DFT results

- alpha-cristobalite SiO$_{2}$ (101) surface, single silanol coverage 4.9 /nm², reaction O-Hf(C5H5)(NMe2)2* + MeOH → O-Hf(C5H5)(NMe2)(OMe)* + HNMe2 (co-reactant's ligand exchange; following O-H* + HfCp(NMe2)3 → O-Hf(C5H5)(NMe2)2* + HNMe2; the grafted Hf is bonded to one O of the surface), 1.63 nm² cell: transition-state theory on ωB97M-V//r2SCAN+rVV10 (remark: r2SCAN+rVV10 missed its lab check on barriers; a higher saddle may lie on the way; a lower path may exist) log10 of the rate coefficient in s⁻¹ for crossing the barrier out of the adsorbed state at 300 °C 8.8, log10 of the rate coefficient in s⁻¹ for crossing the barrier out of the adsorbed state at 400 °C 9.4